- Cu3Au-type TiIr<sub>3</sub> (311) surface, 3.5 Å film: r2SCAN+SOC D(E) averaged from about 0.2 eV below to about 0.2 eV above E<sub>F</sub> 1.080 states/eV per atom